{"formula": "Hf2Zr2SiGe3O16", "sg": "P-4m2", "xc": "DFT-PBE", "remark": "doubtful: it includes the strain energy of another functional's geometry", "formation energy referenced to the I-4m2 phases of HfZrSi2O8 and HfZrGe2O8 [meV per atom]": 4.512}
{"formula": "HfZrSiGeO8", "sg": "I-4m2", "xc": "DFT (r2SCAN)", "remark": "doubtful: it includes the strain energy of another functional's geometry", "formation energy referenced to the I-4m2 phases of HfZrSi2O8 and HfZrGe2O8 [meV per atom]": 7.721}